DFT results

## cubic Sc2O3 [#206], Ce substituting for Sc, lattice site of multiplicity 8 and Wyckoff letter a, bonded to 6 O, bond lengths averaging 2.12 Å
r2SCAN meta-GGA results
Bader charge on Ce for defect charge state q = +1: 2.35 e
Bader charge on Ce for defect charge state q = 0: 2.08 e

## Ga3AlP4 [#215], Ce substituting for Ga, ordered phase of the alloy
r2SCAN meta-GGA results
Bader charge on Ce for defect charge state q = +1: 1.70 e
Bader charge on Ce for defect charge state q = 0: 1.64 e